r²SCAN+rVV10 predicts that anti-Th3P4-type As3Yb4 has a nearest neighbours (Yb–As) of 2.88 Å. r²SCAN+rVV10 gives AlInSe2Te2Zn in C2, monoclinic a nearest neighbours (Al–Se) of 2.42 Å, a nearest neighbours (Zn–Se) of 2.51 Å, a nearest neighbours (Al–Te) of 2.62 Å and a nearest neighbours (In–Se) of 2.62 Å. r²SCAN+U predicts that LiCoAsO4 in P21/m has a nearest neighbours (As–O) of 1.67 Å, a nearest neighbours (Li–O) of 1.91 Å and a nearest neighbours (Co–O) of 2.04 Å. r2SCAN predicts that Al2CuNTi3 in Fd-3m, cubic has a nearest neighbours (Ti–N) of 2.11 Å and a nearest neighbours (Cu–Al) of 2.47 Å. r2SCAN predicts that Bi2Hf6Pt in P-62m, hexagonal has a nearest neighbours (Hf–Pt) of 2.68 Å and a nearest neighbours (Hf–Bi) of 3.02 Å. r²SCAN+rVV10 gives CsH4NO in P2_1/c, monoclinic a nearest neighbours (O–H) of 0.97 Å, a nearest neighbours (N–H) of 1.03 Å and a nearest neighbours (Cs–O) of 2.96 Å. r²SCAN+rVV10 gives CsK2CdI5 in I4/mcm a nearest neighbours (Cd–I) of 2.78 Å, a nearest neighbours (K–I) of 3.48 Å and a nearest neighbours (Cs–I) of 4.03 Å. r2SCAN gives TiNi2Rh in P4/mmm a nearest neighbours (Ni–Ni) of 2.56 Å and a nearest neighbours (Ti–Rh) of 2.56 Å. r²SCAN+U gives NaNi(CO3)2 in R-3 a nearest neighbours (C–O) of 1.28 Å, a nearest neighbours (Ni–O) of 2.02 Å and a nearest neighbours (Na–O) of 2.36 Å. r2SCAN gives Al8BC5 in R-3m a nearest neighbours (Al–C) of 1.92 Å and a nearest neighbours (Al–B) of 2.22 Å. r2SCAN predicts that Au3InMn in P2_1/m, monoclinic has a nearest neighbours (Mn–Au) of 2.79 Å and a nearest neighbours (Au–In) of 2.84 Å. r2SCAN predicts that Fe4Ge2Si2Ti3 in Immm, orthorhombic has a nearest neighbours (Fe–Si) of 2.30 Å, a nearest neighbours (Fe–Ge) of 2.36 Å, a nearest neighbours (Ti–Si) of 2.66 Å and a nearest neighbours (Ti–Ge) of 2.71 Å. r2SCAN predicts that CuMgPd2 in Fm-3m, cubic has a nearest neighbours (Mg–Pd) of 2.64 Å and a nearest neighbours (Pd–Cu) of 2.64 Å. r2SCAN predicts that AuInNb4 in Cmmm, orthorhombic has a nearest neighbours (Au–In) of 2.84 Å and a nearest neighbours (Nb–Nb) of 2.84 Å. r2SCAN gives GeIn2La in P4/mmm, tetragonal a nearest neighbours (In–In) of 3.18 Å and a nearest neighbours (La–Ge) of 3.18 Å. r2SCAN gives CoLaP2 in P4/nmm, tetragonal a nearest neighbours (Co–P) of 2.21 Å, a nearest neighbours (P–P) of 2.66 Å and a nearest neighbours (La–P) of 3.05 Å. r2SCAN predicts that N6NbPu3U2 in C2/m, monoclinic has a nearest neighbours (Nb–N) of 2.27 Å, a nearest neighbours (U–N) of 2.33 Å and a nearest neighbours (Pu–N) of 2.50 Å. r2SCAN gives CrMnRhZn in F-43m, cubic a nearest neighbours (Cr–Mn) of 2.62 Å, a nearest neighbours (Cr–Zn) of 2.62 Å and a nearest neighbours (Mn–Rh) of 2.62 Å. r²SCAN+rVV10 predicts that SiTe4Zn2 in I-42m, tetragonal has a nearest neighbours (Si–Te) of 2.53 Å and a nearest neighbours (Zn–Te) of 2.64 Å. r2SCAN gives RhCu5Al6 in Cmmm a nearest neighbours (Cu–Al) of 2.53 Å and a nearest neighbours (Rh–Al) of 2.56 Å. r2SCAN predicts that BiCaF6K in P-6, hexagonal has a nearest neighbours (Bi–F) of 2.37 Å, a nearest neighbours (Ca–F) of 2.37 Å and a nearest neighbours (K–F) of 2.52 Å. r²SCAN+U predicts that CsF8MoPb2 in P-1, triclinic has a nearest neighbours (Mo–F) of 2.07 Å, a nearest neighbours (Pb–F) of 2.38 Å and a nearest neighbours (Cs–F) of 2.92 Å. r²SCAN+U+rVV10 gives Cl6HfMn in R-3, rhombohedral a nearest neighbours (Hf–Cl) of 2.45 Å and a nearest neighbours (Mn–Cl) of 2.54 Å. r²SCAN+rVV10 predicts that IOPaSe in R3m, rhombohedral has a nearest neighbours (Pa–O) of 2.25 Å, a nearest neighbours (Pa–Se) of 2.88 Å and a nearest neighbours (O–I) of 3.18 Å.